Computed values

Formula	Space group	System	Theory	Remark	Result
Mg1 O1	-	Ti$_{Mg}$-H$_{i}$, charge 0, spin 1/2, about Cs symmetry, nucleus: O with 5 Mg at 2.00 to 2.25 Å, 1 H at 2.01 Å and 1 Ti at 2.18 Å, 2.18 Å from the atom with the most spin	PBEsol on HSE06 geometries	-	isotropic ¹⁷O HFCC 4.71 MHz; anisotropic ¹⁷O hyperfine coupling constant b (A∥ = a + 2b) -5.28 MHz; spin-up minus spin-down electron count in the atom's Voronoi cell 0.031 electrons
SiCl$_{4}$ on CoSi$_{2}$(111) with Si termination and an Cl precoverage of 9.0 per nm²	-	1.12 nm² cell	rev-vdW-DF2	the surface itself rearranges; may include a further rebuilding of the surface	Bader charge on the adsorbate (net) 0.01 e; adsorption-induced work function change -0.01 eV; highest unscaled harmonic adsorbate frequency ω$_{max}$ 595 1/cm
zinc-blende GaAs	F-43m	S on As's site next to a vacancy of Ga, charge -2, atom: As with 3 Ga at 2.42 to 2.43 Å, 2.2 Å from the defect	HSE06 ΔSCF on r2SCAN geometries	such values missed their lab check; one k-point can split like atoms by about 0.3 eV	As 3d binding energy shift with respect to the pristine bulk -1.16 eV
amorphous In-Ga-Zn-O (In:Ga:Zn = 2:1:3)	-	O atom (neighbours Zn at 1.94 Å (which has 4 O), In at 2.04 Å (5 O), In at 2.05 Å (5 O); 3.08 Å from the defect) at an O vacancy (charge 0; the missing O was bonded to 2 In and 1 Zn; nearest metals Zn at 1.7 Å, In at 1.9 Å, In at 2.1 Å, In at 3.3 Å and Zn at 3.5 Å)	r2SCAN with a full core hole	such values missed their lab check; a learned potential made the glass; it may ionize in a larger cell	O K-edge XAS onset shift vs. the same atom in the defect-free structure -0.15 eV; centre-of-gravity shift of the O K-edge absorption spectrum with respect to the same atom in the defect-free cell 0.03 eV